1. PtAg3 (I4/mmm): PET-OMat-S (machine-learned potential) elastic stiffness coefficient c44 52.90 GPa, Poisson's ratio ν_H in the Hill approximation 0.370, longitudinal sound speed in the polycrystalline material 3.612 km s⁻¹, shear sound speed (polycrystalline) 1.639 km s⁻¹, Debye temperature from elastic wave velocities 213.7 K
2. Au2Ag2Ga (Cmcm): r²SCAN ρ_calc 12.67 g/cm^3, mean nearest-neighbour (NN) spacing 2.654 Å, cell length a 4.694 Å, b 13.52 Å, lattice parameter c 5.614 Å, closest interatomic contact involving gold 2.572 Å